Calculated properties

Task: estimate the CCSD(T)//ωB97X-D3(BJ) result for the gas-phase reaction e + LuI2 → LuI + I⁺ + 2e (remark: not checked against measurements; includes a large, rough spin-orbit shift).
Answer: 0 K thermochemical limit for the reaction 13.23 eV

Task: estimate the DFT (LDA) result for wurtzite GaN containing 12.5 at.% boron relative to total cations (no applied stress, one quasirandom Ga42B6N48 supercell, lowest-energy route found for polarity inversion of 48 f.u., path unconstrained) (remark: not checked against measurements).
Answer: ΔE_sw (switching barrier) 112.8 meV per formula unit

Task: estimate the LAK on r2SCAN geometries result for an O atom (bonded to 1 In, 1 Ga and 1 Zn; 3.04 Å from the defect) at an O vacancy holding one H (charge +1; as H on metal; the missing O was bonded to 1 In and 3 Zn; nearest metals Zn at 1.8 Å, Zn at 2.0 Å, In at 2.2 Å, Zn at 2.6 Å and Ga at 3.3 Å) in InGaZnO4 in the amorphous state (remark: such values missed their lab check; a learned potential made the glass).
Answer: electric quadrupole coupling constant C_Q of the O-17 nucleus 4.29 MHz

Q: What does rev-vdW-DF2 give for CH2NH2* on NiSi(010) (Ni/Si termination, cell with b < a < c)?
A: The shortest C-Si distance (adsorbate C, surface Si) is 1.95 Å, the shortest N-Si distance (adsorbate N, surface Si) is 1.98 Å, the d(C–H) in the adsorbate is 1.10 Å, the d(C–N) in the adsorbate is 1.50 Å and the longest N-H bond length in the adsorbate is 1.04 Å.

Task: estimate the rev-vdW-DF2//r2SCAN+rVV10 result for BH3 on a Si(100)-(2×1) slab whose dimer atoms each carry one H (molecular adsorbate, areal density 0.85 nm⁻²) (remark: not checked against measurements; counts from the monomer, though the vapour can be largely dimers).
Answer: E_ads (negative for stable adsorption) -0.82 eV

Task: estimate the PBE0-D3(BJ)/SMD//B3LYP-D4 with no outer waters result for the aqueous equilibrium [Ni(H2O)6]²⁺ + SO4²⁻ ⇌ [Ni(SO4)(H2O)5] + H2O (ligand, in any protonation state: sulfate) (remark: the same calculation in ωB97M-V/SMD missed its lab check; the method's mean absolute error on like measurements is 8.8 log units).
Answer: log₁₀ K_bind (25 °C) 11.7

Q: What does DFT-r2SCAN give for a Sn-on-Ga substitution adjacent to a missing Ga atom in wurtzite gallium mononitride [P63mc] (spin magnetic moments of 3 and 2 μB in charge states +1 and 0, respectively) (remark: the spin is unsure; such barriers missed their lab check, and real ones can be far lower)?
A: The classical barrier for hole capture at charge state 0 (configuration-coordinate diagram) is 0.00 eV and the nonradiative hole capture barrier in the Marcus approximation, charge state 0 before capture is 0.00 eV.

Q: What does PBE0-D3(BJ)//ωB97X-D3(BJ) give for the reactant complex of the gas-phase addition Ta((CH3)3CN)(N(CH3)2)3 + N2H4 → Ta((CH3)3CNH)(N(CH3)2)3(NH2NH) (singlet) (remark: not checked against measurements)?
A: The ΔH(298 K) relative to separated reactants is -39.6 kJ mol⁻¹.